W5Si3 (I4/mcm), (112) surface by r2SCAN → surface energy 2.07 J/m2